Computed values

With r²SCAN with HSE06 band edges, we obtain for indium at the cadmium position in stannite copper cadmium tin sulphide (I-42m) a transition level above valence band (+1/0) of 1.05 eV and a transition level below conduction band (+1/0) of 0.01 eV.